DFT results

Calculations on Co4RhIr (No. 71) with r2SCAN meta-GGA yield a V/N of 12.2 Å³ per atom.
Calculations on Cs2K3H5 (No. 12) with r²SCAN+rVV10 yield a Cs-site Vzz of -1.99 ×10²¹ V/m², a η of the EFG at Cs of 0.04, a Cs quadrupolar coupling constant CQ (absolute value) of 0.165 MHz and a maximum cesium nuclear quadrupole resonance (NQR) frequency of 0.035 MHz.
With r²SCAN+U shifted to the HSE06 gap, we obtain for MnSb2O6Te (No. 15) a refractive index extrapolated to infinite wavelength of 2.18, an optical dielectric constant of 4.74, an index of refraction n for 589 nm light of 2.25, a zero-frequency electronic birefringence Δn(0) of 0.082, an optical anisotropy Δn (589 nm) of 0.090 and an Abbe number (νd) of 21.
Calculations on C8H24Cu5N34 (No. 2) with r²SCAN+rVV10 yield a net spin moment of 0.00 Bohr magnetons per atom.
With r2SCAN meta-GGA, we obtain for MnCoIrSn (F-43m) a 400–700 nm absorption cross section per volume of a sphere in water in the small-particle limit of 10 μm²/μm³ and a 700–1350 nm absorption cross section per volume of a sphere in water in the small-particle limit of 9.3 μm²/μm³.
Calculations on Nb5Ge2Sb (No. 140) with r2SCAN meta-GGA yield an ε2 at 3 eV excluding the intraband (Drude) term of 13 and an ε2 at 5 eV excluding the intraband (Drude) term of 12.
With r2SCAN meta-GGA, we obtain for La2Pd3AuGe4 (No. 115) a La 5d PDOS at EF (states/eV/La atom) of 0.58, a La 4f PDOS at EF (states/eV/La atom) of 0.097, a Pd 4d PDOS at EF (states/eV/Pd atom) of 0.24, an Au 5d PDOS at EF (states/eV/Au atom) of 0.13, a Ge 4s PDOS at EF (states/eV/Ge atom) of 0.053 and a Ge 4p PDOS at EF (states/eV/Ge atom) of 0.39.
Calculations on In4Sn2Bi (No. 166) with r2SCAN meta-GGA yield a spectral reflectance R(λ) at 450 nm of 85 %, a spectral reflectance R(λ) at 550 nm of 85 %, a spectral reflectance R(λ) at 633 nm of 85 % and a spectral reflectance R(λ) at 650 nm of 86 %.
Calculations on K3Pr2DyTe6 (No. 12) with HSE06 hybrid DFT (remark: 4f levels left out) yield a theoretical smallest direct gap of 2.46 eV, a theoretical Eg^SOC of 1.59 eV and a theoretical minimum direct band gap with spin-orbit coupling of 2.34 eV.
Calculations on Hf2ZrCo2Pd2As4 (No. 6) with r2SCAN meta-GGA (remark: metallic, and in good metals electrons carry most of the heat) yield a bulk/shear modulus ratio of 2.31, a speed of longitudinal sound waves of 4.83 km/s, a transverse speed of sound of 2.53 km/s, a mean sound velocity vm of 2.83 km/s, a Debye temperature θD of 329 K and a κph,min of 0.84 W/(m·K).
Calculations on Ti3MoIr2 (P4/mmm) with r2SCAN meta-GGA yield an electronic DOS at the Fermi energy of 0.65 per eV per atom.
Calculations on Ag2CuS2 (Immm) with r2SCAN meta-GGA (remark: elastically unstable) yield an elastic stiffness C44 of -3.3 GPa, an elastic stiffness C55 of 16.7 GPa and an elastic stiffness C66 of 3.6 GPa.